Computed values

compound  symmetry  method  interband ε2 (0.5 eV)  interband ε2 (0.75 eV)  interband ε2 (1 eV)  interband ε2 (1.25 eV)  interband ε2 (1.5 eV)  interband ε2 (2 eV)
Mg6Zn2Ga  Immm  r2SCAN  135  111  68  53  40  19